When the reaction WF6 → WF5* + F* (dissociative adsorption) on bare Al(111) surface (1.10 nm² surface cell) is calculated with r2SCAN+rVV10 (remark: the saddle covers only a later part of the step), the transition-state interatomic distance of the W–F bond broken in the reaction is 2.60 angstrom and the lower bound on the imaginary frequency of the transition state is 75 cm-1.